| formula | space group | functional | remark | result |
|---|---|---|---|---|
| double perovskite ReYBa2O6 | - | r²SCAN | - | shear modulus G 68 GPa; elastic modulus (E) 177 GPa |
| AuPtCo2Ta3 | Cmmm | r²SCAN | - | mass density 16.01 g/cm3; E_hull (compound itself excluded from the hull) 56 meV/atom; energy of cohesion 6.32 eV atom⁻¹; DOS at EF 0.50 per eV per atom |
| Lu3AlO6 | Cmc21 | r²SCAN | - | net spin moment 0.0 Bohr magnetons per atom |
| TmLuO4 | P2_1/m | HSE06 | 4f levels left out | computed band-gap energy 5.9 eV |
| Ba3CaS4 | Cmmm | HSE06 | - | computed band-gap energy 3.0 eV |
| Cu2BaGeS4 | P3_121 | r²SCAN | - | ΔHf -1.0 eV atom⁻¹ |
| TlY(C2O4)2·4H2O | I4_1/a | r²SCAN+rVV10 | - | mass density 3.08 g/cm3; E_hull (compound itself excluded from the hull) 39 meV/atom; energy of cohesion 4.91 eV atom⁻¹ |
| SbAsO5 | C2 | r²SCAN+rVV10, averaged at 300 K | - | average effective mass of holes 3.16 m_0 |